r2SCAN run on CdZn2Te3 [Cc], +1.5% biaxial strain in the (001) plane finished: calculated E_g = 1.34 eV
HSE06 run on RuNiAgAl2 [I4mm], +2.25% biaxial strain in the (001) plane, other dimensions held finished: calculated E_g = 0.00 eV